Calculated properties

Calculations on (cyclopentadienyl)tris(dimethylamido)hafnium adsorbed on a full inhibitor layer of acetic acid (bound by AcOH + OH* → C2H3O2* + H2O; 3.4 per nm²) on a-SiO2 (4.1 OH/nm²) (1.45 nm² cell) with transition-state theory on ωB97M-V//r²SCAN+rVV10 (remark: not checked against measurements; one patch of a glass that a learned potential made; the slab has a lower form; with estimated vibrations) yield an E_a(molecular desorption, 250 °C) in the Arrhenius rate law of 0.75 eV, a base-10 logarithm of the rate constant for desorption of the intact molecule in s⁻¹ at 150 °C of 10.1, a base-10 logarithm of the rate constant for desorption of the intact molecule in s⁻¹ at 250 °C of 11.9 and a base-10 logarithm of the rate constant for desorption of the intact molecule in s⁻¹ at 350 °C of 13.0.